With r²SCAN+rVV10, we obtain for a surface Pd atom (bonded to 9 Pd, and to C of the adsorbate; 0.1 Å above the adsorbate-free surface's top heavy atom; one of 2 alike) beside intact adsorbed Mo(CO)6 on bare Pd(111) slab (surface coverage 0.95 nm⁻²) (remark: at best metastable, as a reacted form is lower) a shortest Pd–Pd bond length of 2.71 Å, a length of the longest palladium–palladium bond of 2.92 Å and a palladium–carbon bond distance to the adsorbate of 2.01 Å.